Calculated properties

HSEsol run on Ag2In2GeS6 (Cc), +2.25% shear strain between [010] and [001] finished: calculated minimum direct band gap = 1.844 eV [measured: unstrained Ag2In2GeS6 (monoclinic, Cc): band gap 1.96 eV]
DFT-PBE run on Hg3Cd3STe5 (Pmmm) finished: electronic density of states near the Fermi level (within about 0.4 eV) = 0.380 states/eV per atom